[r2SCAN] amorphous Fe59Co21Zr13Ga7 (remark: a learned potential made the glass): harmonic heat capacity (500 K) = 0.391 J/(g K), harmonic heat capacity (600 K) = 0.394 J/(g K)